First-principles data

compound; case; method; remark; result
oxygen vacancy near the a-Al2O3/a-InGaZn4O7 interface; site in the amorphous InGaZn4O7 film, 6.4 Å off interface 1, bonds to 1 gallium, 1 indium and 2 zinc; TASK; "one site in one model; the glass itself may hold the carrier; not converged with the cell's size; a lower structure may be missing; the same calculation in HSE06 missed its lab check"; defect level (+2/0) above EV of a-InGaZn4O7 1.27 eV
N_O defect near the interface between amorphous HfO2 and the amorphous InGaZn4O7 beneath it; 0.5 Å deep in a-InGaZn4O7, measured from interface 1; TASK; "one site in one model; a metastable level in HSE06; the glass itself may hold the carrier; the same calculation in HSE06 missed its lab check"; "defect level (+1/0) above EV of a-InGaZn4O7 0.60 eV; defect level (0/-1) above EV of a-InGaZn4O7 0.87 eV"